Simulation summary

With dielectric-dependent PBE0, we obtain for the Ta0.8Y0.2O2.3/4H-SiC interface (remark: a learned potential made the glass) a calculated insulator gap of 5.570 eV. With r2SCAN with HSE06 band edges, we obtain for a LaPd5/Ge(001) stack (remark: this method failed its lab check) an electron barrier of 0.54 eV and a hole barrier of 0.11 eV. With r2SCAN+rVV10 with HSE06 band edges, we obtain for Imma Zn2SnO4(100) [spinel (110)] on F-43m HfPdSn(110) a valence offset (film less substrate) of -2.34 eV and a conduction offset (film less substrate) of -0.11 eV. Calculations on the junction between HgZnS (Hg content 50%) and AlGaAs (Al content 25%) on a (110) Ge substrate with HSE06 with spin–orbit coupling yield a hole barrier from the first layer into the second of -0.906 eV, a calculated first layer's gap of 1.575 eV and a calculated second layer's gap of 1.625 eV. With r2SCAN+rVV10, we obtain for tetragonal NbPd3(112) on orthorhombic BiVO4(010) a shortest distance across of 1.91 Å and an interface dipole of -0.29 eV. With r2SCAN+rVV10 with HSE06 band edges, we obtain for Ta(110) deposited on scheelite-structured LiYF4(112) an electron barrier of 3.54 eV. With r2SCAN+rVV10 with HSE06 band edges, we obtain for Pm-3m MgPd(110) on P-4m2 Si3Ge(112) [diamond structure (110)] (remark: this method failed a lab check: a barrier's change between two metals on one substrate) an electron barrier of 0.49 eV and a hole barrier of 0.34 eV. With HSE06 with spin–orbit coupling, we obtain for the junction between AlGaP (Al content 81.25%) and InAlP (In content 6.25%) on a (110) AlP substrate an electron barrier from the first layer into the second of -0.089 eV, a hole barrier from the first layer into the second of 0.021 eV, a calculated first layer's gap of 2.245 eV and a calculated second layer's gap of 2.177 eV. With r2SCAN+rVV10, we obtain for cubic BN(110) on orthorhombic P2O5(100) a work of separation of 0.26 J/m², a shortest distance across of 1.86 Å and an interface dipole of 1.06 eV. Calculations on Sb in place of Si at the interface of NiSi(010) on Si(001) (0.84×10¹⁴ per cm²) with r2SCAN (remark: the reference site may not be converged; an idealized interface; this method failed its lab check) yield a segregation energy (from the interior of Si) of -0.75 eV and a segregation energy (from the interior of NiSi) of -1.19 eV. With r2SCAN+rVV10, we obtain for orthorhombic KAs(001) on cubic GaSb(110) a work of separation of 0.37 J/m², a shortest distance across of 3.39 Å and an interface dipole of -2.10 eV. Calculations on the crystalline Mo3WN4–Al2O3 interface, interfacial oxygen 4.5 nm⁻² with r2SCAN (remark: a learned potential made the glass; this method failed its lab check) yield an effective work function of 5.002 eV.